Computed values

- Al-doped a-Ti0.50Si0.50/Si contact sample 6 (dopant on Si site 3, layer 1, coordination: 4 Ti + 2 Si): HSE06 + SOC segregation energy relative to the bulk -1.14 eV, change in electron Schottky barrier height 0.100 eV
- Si-site Se at the junction of amorphous Ti0.50(Si,Ge)0.50 with Si0.5Ge0.5 (wide sample no. 3, plane 4, site no. 3, local environment: 2 Ge, 2 Si): HSE06 + SOC segregation energy relative to the bulk -1.30 eV, change in electron Schottky barrier height -0.520 eV
- P_Si in the film at the a-Ti0.50Si0.50/Si interface (sample 8, site 2, neighbors: 2 Ti, 4 Si): HSE06 + SOC segregation energy relative to the bulk -0.35 eV, change in electron Schottky barrier height -0.096 eV
- Sb_Ge at the a-Ti0.50(Si,Ge)0.50/Si0.5Ge0.5 contact (plane 5, site 3, 2 Ge + 2 Si neighbours, sample 22): r2SCAN (VASP, relaxed, k points: 4, spin orbit: False) segregation energy relative to the bulk -0.34 eV, change in electron Schottky barrier height -0.833 eV, dopant-induced volume change 6.52 Å3
- C for Si in plane 1 (site 2, with 2 Ti, 2 Ge and 1 Si as neighbours) at a contact of amorphous Ti0.50(Si,Ge)0.50 on Si0.5Ge0.5, sample 13: HSE06 + SOC segregation energy relative to the bulk -1.03 eV, change in electron Schottky barrier height 0.158 eV
- silicon contacted by amorphous Mo0.33Si0.67 (sample 2) with Sn in place of Si at site 1 of plane 4 (4 neighboring Si atoms): r2SCAN (VASP, unrelaxed, k points: 2, spin orbit: False) segregation energy relative to the bulk 0 eV, change in electron Schottky barrier height -0.009 eV
- As at film void site 1 (neighbors Ti ×1, Ge ×3, Si ×4) in a-Ti0.50(Si,Ge)0.50/Si0.5Ge0.5 contact stack sample #14: HSE06 + SOC segregation energy relative to the bulk 1.54 eV, change in electron Schottky barrier height 0.01 eV
- Al-on-Si substitution with 1 Ti, 2 Ge and 2 Si neighbours at the a-Ti0.33(Si,Ge)0.67-on-Si0.5Ge0.5 contact (layer 1, site 2, sample 2): HSE06 + SOC segregation energy relative to the bulk -0.54 eV, change in electron Schottky barrier height 0.113 eV